Task: estimate the DFT (r2SCAN) result for TaMoCN (Pmm2).
Answer: density of states within about 0.2 eV of the Fermi level 0.091 states/eV per atom and Drude plasma energy (mean over directions) 1.993 eV

Q: What does DFT-LDA give for Ba2Au2Zn (Immm)?
A: The density of states within about 0.2 eV of the Fermi level is 0.497 states/eV per atom.

Q: What does MS-PBEl give for TiRh₄Zn₂Mg (No. 123) (with the lattice vectors of TiRh₄Zn₂Al)?
A: The density of states within about 0.2 eV of the Fermi level is 0.348 states/eV per atom.

Task: estimate the DFT (PBEsol) result for MgYPdAu (No. 216).
Answer: density of states within about 0.2 eV of the Fermi level 0.563 states/eV per atom, mean Fermi velocity 6.844 10⁵ m/s, shear modulus (Hill average) 21.11 GPa, Young's modulus (Hill average) 59.07 GPa, elastic constant C11 126.8 GPa and elastic constant C12 82.58 GPa